Compound; Symmetry; System; Theory; Remark; Result
Co segregant at the Σ11 (113)[1-10] STGB in fcc Cu; -; solute replacing Cu at 2.2 Å from the GB plane, coverage of 1 atom per 0.85 nm²; DFT-r2SCAN; this method missed its lab check; ΔE_seg (bulk Cu substitutional reference, negative = exothermic segregation) 0.00 eV
reaction MoFCl3(g) + e⁻ → MoFCl2⁺(g) + Cl(g) + 2e⁻; -; -; ωB97M-V//ωB97X-D3(BJ); not checked against measurements; thermodynamic threshold energy at 0 K 12.47 eV
Sc vacancy on Al-terminated L12 Al3Sc(110); -; non-reconstructed surface, lowest-γ termination; DFT-r2SCAN; not checked against measurements; ΔEf^eff vs. stoichiometric bulk at 300 °C 1.13 eV
reaction NbH3Cp2* → NbH3(Cp)* + (Cp)* on Si-terminated NbSi2(10-12); -; -; RPBE//rev-vdW-DF2; "this method puts whole depositions too far uphill; the surface itself rearranges"; surface reaction energy ΔE, each adsorbate in its own cell -1.00 eV
bixbyite In2O3; -; Si_In-H_i pair, charge +2, C1 symmetry, atom: the defect's H, with 1 O as neighbours; DFT-r2SCAN; -; "largest principal self-force constant with all other atoms frozen 40.1 eV/Å²; on-site force constant along the intermediate principal axis (all other atoms fixed) 3.60 eV/Å²; on-site force constant along the softest direction (all other atoms fixed) 3.10 eV/Å²; decrease in harmonic zero-point energy on replacing hydrogen with deuterium 92 meV"
anatase cell of 16 TiO2 units in which gallium replaces 2 of the titanium atoms and 1 oxygen atom is missing; -; lowest-energy configuration found, relaxed to zero stress, space group P2/m, parent anatase axes with a ≤ b; r2SCAN+rVV10; "not checked against measurements; its symmetry isn't settled"; "cell length a 3.734 Å; b-axis lattice constant 3.809 Å; unit cell parameter c 9.708 Å; unit-cell volume per formula unit (V/Z) 34.52 Å^3; max(abs(α − 90°), abs(β − 90°), abs(γ − 90°)) 0.5 °"
Ge(110) with adsorbed H covering the rest of the surface; -; band of the Ge-H stretch of GeH bonded to three Ge (one mode per cell) at the reacting site before the step SiH2Cl2(g) → SiHCl2* + H* (at two bonded surface atoms (bare Ge and bare Ge)), cell covering 1.4 square nanometres; DFT-PBEsol; -; avg. bond length (stretching bonds) 1.558 Å
gallium zinc oxide (amorphous, 1 Ga per 2 Zn); -; "O atom (neighbours Ga at 1.85 Å (which has 4 O), Zn at 1.98 Å (4 O), Zn at 2.00 Å (4 O), Zn at 2.31 Å (4 O); 3.37 Å from the defect) at an O vacancy holding one H (charge +1; as H on metal; the missing O was bonded to 2 Ga and 1 Zn; nearest metals Ga at 1.8 Å, Zn at 1.9 Å, Zn at 2.5 Å, Ga at 3.2 Å and Zn at 3.6 Å)"; r2SCAN ΔSCF; "not checked against measurements; a learned potential made the glass; includes a lasting rearrangement of the glass; without the cell's charged background, about 0.2 eV higher per unit of positive charge"; O 1s core-level binding energy shift relative to the O average in the defect-free film 0.52 eV
CuAu-I ordered InGaAs2; -; v_As-v_Ga pair, In and Ga in alternate (001) planes (the real alloy is mostly random), charge -2, atom: Ga with 3 As at 2.41 Å, 3.0 Å from the defect; HSE06 ΔSCF on r2SCAN geometries; "such values missed their lab check, which had only other elements; one k-point can split like atoms by about 0.3 eV"; Ga 2p core-level binding energy shift from the defect-free crystal 0.14 eV
amorphous SiO2 film surface with an areal OH density of 4.1/nm²; -; "reaction O-H* + InCp → O-In* + CpH (InCp = (cyclopentadienyl)indium) at a full inhibitor layer of (dimethylamino)trimethylsilane (bound by SiMe3(NMe2) + H* → SiC3H9* + C2H7N; 2.8 per nm²), less one molecule per cell,, surface cell area 1.45 nm², p = 10 Pa"; transition-state theory on rev-vdW-DF2//r2SCAN+rVV10; "not checked against measurements; one patch of a glass that a learned potential made; the slab has a lower form; with estimated vibrations"; "log10 of net reaction events per site per second at 150 °C, disregarding competing reactions -2.5; log10 of net reaction events per site per second at 250 °C, disregarding competing reactions -1.9; log10 of net reaction events per site per second at 350 °C, disregarding competing reactions -1.5"
amorphous HfF4; -; ligand transfer F* + BCl3 → Cl* + BFCl2, which hands Cl to a top Hf atom (originally bonded to 6 F), 1.39 nm² cell; HSE06-D3(BJ)//r2SCAN+rVV10; "not checked against measurements; one site of one small amorphous model"; "binding energy of the reactant on the surface before reaction (negative if bound) -0.61 eV; reaction energy from the separated reactants to the separated products -0.44 eV; ΔE from separated reactants to adsorbed products, prior to desorption -0.65 eV; desorption energy (E_des) of the gas-phase product 0.21 eV"
MFM capacitor at V = 0 (film: Pca21 Hf0.5Zr0.5O2 (001), both electrodes: W (110)); -; 8 cation planes thick, ordered alloy, bcc W strained to fit the film, abrupt single-domain model, polarization counted from cubic fluorite, with Al in place of all the outermost cations and 1/2 O removed for each outermost cation at its top interface, at the top electrode; r2SCAN+rVV10; "this method missed its lab check; includes any change in the interface's bonding"; "ferroelectric modulation of the electron barrier height (polarisation away from minus towards the electrode) 0.95 eV; change in electron barrier height on polarisation reversal (away from the electrode minus towards it, rescaled to a thick film) 0.99 eV; effective screening length λ 0.080 Å"
La3Pt2; R-3; r2SCAN structure; LAK + Boltzmann transport with a constant mean free path; "the same calculation in r2SCAN missed its lab check; the mean Hall coefficient's sign depends on the scattering that is assumed"; "initial slope dρ_H/dB of the ordinary Hall resistivity for B ∥ a at 295 K (negative if electron-like) -1.28 ×10⁻¹⁰ m³/C; initial slope dρ_H/dB of the ordinary Hall resistivity at 295 K for B ∥ c (negative if electron-like) 3.35 ×10⁻¹⁰ m³/C; ordinary Hall coefficient R0 in the weak-field limit at 295 K, averaged over directions (negative for electron-like carriers) 0.263 ×10⁻¹⁰ m³/C"
indium gallium oxide (amorphous, 1 In per 1 Ga); -; O atom (neighbours Ga at 1.90 Å (which has 5 O), Ga at 2.01 Å (5 O), Ga at 2.07 Å (5 O), In at 2.26 Å (6 O)), quenched, defect-free, sample ID 1, 1 eV broadening applied, energy calibrant: measured ZnO peak; r2SCAN with a full core hole; "such values missed their lab check; a learned potential made the glass"; oxygen K-edge absorption peak energy (5th of 5 peaks) 544.3 eV
polar o-HfO2 with 6.25% of the cations replaced by Sr and 3.12% of the O sites left vacant as compensation; -; fully relaxed Hf30Sr2O62 supercell, one special quasi-random structure; DFT-PBEsol; not checked against measurements; mean optical dielectric constant 5.02
NiSi; Pnma, orthorhombic; interstitial fluorine diffusion, via kick-out of Si by F, along the fastest direction [010], p(F2) = 1 bar, assuming a dilute solution and no compound formation; RPBE + harmonic transition-state theory on rescaled r2SCAN geometries and vibrations; not checked against measurements; "log₁₀[Φ/(atoms m⁻¹ s⁻¹)] at 100 °C -2.1; log₁₀[Φ/(atoms m⁻¹ s⁻¹)] at 400 °C 6.9; log₁₀[Φ/(atoms m⁻¹ s⁻¹)] at 800 °C 11.2"